Calculated properties

formula, space group, system, functional, remark, relaxed work of separation W_sep (both surfaces combined) [J/m^2]
Cu, "Fm-3m, cubic", "cleavage along a (111) plane doped with Os at Cu sites, 4.52 Os per nm² or 1 per 4 primitive cells of the plane, neutral cell, cut between atomic planes 2.06 Å apart", RPBE on rescaled r2SCAN geometries, not checked against measurements; may be of another magnetic state, 2.61